First-principles data

interphase-boundary diffusion of Re along coincidence-matched Rh(111)/Al-terminated α-Al$_2$O$_3$(0001), domain-matched at 3:1 surface unit cells, 30° twist, Al$_2$O$_3$ carrying strains of -2.2% and -2.2% by DFT (r2SCAN) (remark: this method missed its lab check; an idealized interface; the cell's two interfaces act on each other across the thin layer) -> migration barrier of the pair of substitutional Re and a vacancy on Rh sites (along [-101]) 3.13 eV, migration barrier of the pair of substitutional Re and a vacancy on Rh sites (along [1-21]) 3.13 eV